Simulation summary

BEEF-vdW on rescaled rev-vdW-DF2 geometries run on N diffusing outward at the Ru(10-11) surface, weakest-bound N_ads of 3 per cell (4.5 atoms nm⁻²), starting 2.15–4.3 Å below the surface and ending in the first 2.15 Å below it, both at minimum-energy sites, coadsorbates staying on the surface (remark: not checked against measurements; not the effective barrier, as the route passes a lower minimum that would trap the atom) finished: ETS − EIS without zero-point energy = 1.11 eV
RPBE on rescaled rev-vdW-DF2 geometries run on outdiffusion of atomic carbon at the aluminum/rhodium-terminated RhAl(110) surface, carbon at 1.3 atoms per nm², moving from its lowest energy minimum at depths of 2.15 to 4.3 Å to its lowest at depths up to 2.15 Å (remark: not checked against measurements; not the effective barrier, as the route passes a lower minimum that would trap the atom) finished: ETS − EIS without zero-point energy = 0.73 eV
r2SCAN+rVV10 on rescaled rev-vdW-DF2 geometries run on F out-diffusion at Si-terminated TaSi2(10-12), weakest-bound F_ads of 10 per cell (9.8 atoms nm⁻²), starting 2.15–4.3 Å below the surface and ending in the first 2.15 Å below it, both at minimum-energy sites, coadsorbates staying on the surface (remark: not checked against measurements; the layer reconstructs the surface, and other reconstructions may be lower; metastable, as a structure with a displaced host atom lies lower; the saddle leads to a state with a displaced host atom; not the effective barrier, as the route passes a lower minimum that would trap the atom) finished: ETS − EIS without zero-point energy = 1.02 eV
r2SCAN+rVV10 on rescaled rev-vdW-DF2 geometries run on indiffusion of atomic hydrogen at the cobalt/silicon-terminated CoSi2(110) surface, H areal density 1.2 nm⁻², from the energetically preferred site in the top 2.15 Å to that 2.15–4.3 Å below the surface (remark: not checked against measurements; not the effective barrier, as the route passes a lower minimum that would trap the atom) finished: ETS − EIS without zero-point energy = 0.20 eV